First-principles data

BaNiP (P63/mmc) | r2SCAN | K0 74 GPa
W2CoP2 (P-4m2) | r2SCAN | K0 264 GPa
TlPbF3 (R3c, No. 161) | r2SCAN+rVV10 | K0 37 GPa
ScInSe3 (R3m) | r2SCAN+rVV10 | K0 37 GPa
PbSnSe2 (R-3m) | r2SCAN | K0 52 GPa
Mo3B (Cmcm, No. 63) | r2SCAN | K0 291 GPa
HfCu2Si2 (I4/mmm, No. 139) | r2SCAN | K0 160 GPa
V3O2N2H (P-6m2) | PBE | K0 250 GPa
TiVCoB2 (Cmmm, No. 65) | r2SCAN | K0 233 GPa
Sc2Ru3Os (P6_3/mmc, No. 194) | r2SCAN | K0 219 GPa
Ti2SiP (P2_1/m, No. 11) | r2SCAN | K0 141 GPa
La8Se7 (Fm-3m, No. 225) | r2SCAN | K0 64 GPa